Calculated properties

DFT (LDA) run on KHgAs in P63/mmc, Sn substituting for As, 5.56% Sn (remark: doubtful) finished: net magnetic moment of the simulation cell (spin only) = 0.000 Bohr magnetons, maximum site-projected spin moment = 0.000 Bohr magnetons
DFT-PBE run on CdSiN2 in #160, Cu at the Cd position, 1 in 7 finished: net magnetic moment of the simulation cell (spin only) = 1.074 Bohr magnetons, maximum site-projected spin moment = 0.350 Bohr magnetons